Simulation summary

MACE-MPA-0 (machine-learned potential) run on CuRbCs4O2S (P4/mmm, tetragonal) finished: ΔHf = -1.04 eV per atom
SG4 run on GaB4As3PSb (P1, triclinic), -2.4% uniaxial deformation along [100], cell otherwise fixed finished: computed E_gap = 0.64 eV
optB86b-vdW run on Pt2HfMgSr (I-4m2, tetragonal) finished: ΔHf = -0.83 eV per atom
PBEsol run on Au3C (R-3m) finished: computed E_gap = 0.00 eV
HSE06 run on BiCdSrF (P4/nmm, tetragonal), under uniaxial strain of +2% in the [110] direction finished: lattice parameter a = 4.557 angstrom, lattice parameter c = 9.635 angstrom, calculated density = 7.108 g/cm3, average nearest-neighbor distance ⟨dNN⟩ = 2.782 angstrom, minimum first-shell distance around Cd = 2.990 angstrom, distance from Cd to its farthest first-shell neighbor = 3.268 angstrom
PBEsol run on In2RaH6 (R3m, rhombohedral) (remark: doubtful) finished: hole effective mass (harmonic mean over directions) = 0.968 m₀
r²SCAN+D3(BJ) run on AsNS2F6 (C2/m, monoclinic), pressurized to 0.5 GPa (remark: without LO-TO splitting) finished: maximum zone-center phonon frequency (no LO-TO splitting) = 1555 cm⁻¹
PET-MAD-S 1.6 (machine-learned potential) run on Zr2BC (Amm2) finished: volume per atom = 12.6 Å3/atom
PBEsol run on Al3Ge (Pm-3m, cubic) (remark: doubtful) finished: average band velocity magnitude at EF = 9.878 10⁵ m/s
r2SCAN run on ordered Hf0.5Zr1.5Cu (P4mm, tetragonal) finished: electronic density of states near the Fermi level (within about 0.2 eV) = 0.536 states/eV per atom, Drude plasma energy ħω_p averaged over directions = 3.480 eV, intraband plasma energy for polarisation parallel to the basal plane = 3.734 eV, bare c-axis plasma frequency ωp,c = 2.908 eV, directionally averaged resistivity–mean free path product = 18.57 10⁻¹⁶ Ω m², basal-plane ρλ = 15.51 10⁻¹⁶ Ω m²
PBEsol run on Heusler InCu2Y (Fm-3m, cubic) finished: electronic density of states near the Fermi level (within about 0.2 eV) = 0.342 states/eV per atom, average band velocity magnitude at EF = 6.759 10⁵ m/s, arithmetic mean of the Voigt and Reuss shear moduli = 42.88 GPa, Hill-averaged Young's modulus = 112.2 GPa, stiffness matrix element C11 = 142.1 GPa, stiffness matrix element C12 = 74.89 GPa
PBEsol run on WYN3 (R3c, rhombohedral), under uniaxial strain of -3% in the [11-20] direction (remark: without LO-TO splitting) finished: maximum zone-center phonon frequency (no LO-TO splitting) = 981 cm⁻¹
PBEsol run on Au2SrO4 (I41/a, tetragonal), using the BaAu2O4 cell parameters finished: computed minimum direct band gap = 1.552 eV
MACE-MPA-0 (machine-learned potential) run on AuLaOS (Cmme, orthorhombic) finished: lowest optical phonon frequency at Γ (imaginary shown as negative) = 41.15 cm⁻¹
LDA (VWN) run on GaPtNb (F-43m, cubic) (remark: doubtful) finished: hole effective mass (harmonic mean over directions) = 0.167 m₀
SevenNet-0 (machine-learned potential) run on AlB3As4 (R3m, rhombohedral) finished: volume per atom = 15.8 Å3/atom